Computed values

C2 Cl5 Pr4 [Immm] was studied in r²SCAN, where its superconducting energy gap in the absence of 4f moments equals 0.039 meV, its London penetration depth λ$_L$ without 4f magnetic moments equals 120 nm, its ξ (no 4f moments) equals 1600 nm, its renormalized Sommerfeld coefficient γ$_0$(1 + λ$_{ep}$) equals 7.9 mJ/(K² mol of formula units), its DOS at E$_F$ summed over both spin channels equals 0.21 per eV per atom and its unscreened plasma energy ħω_pl equals 2.0 eV.